Computed values

Within transition-state theory on HSE06-D3(BJ)//r2SCAN+rVV10, the reaction MoCl5 → MoCl4* + Cl* at a full inhibitor layer of aniline (bound by aniline → C6H6N* + H*; 1.7 per nm²), less one molecule per cell, on bare amorphous HfO2 surface (lateral cell area 1.19 nm², under 10 Pa of gas) (remark: not checked against measurements; one patch of a glass that a learned potential made; the reference layer relaxed to a lower form; with estimated vibrations) is found to have a log10 of the first-order rate constant for reaction of the adsorbed species, in s⁻¹, at 400 °C of 8.8.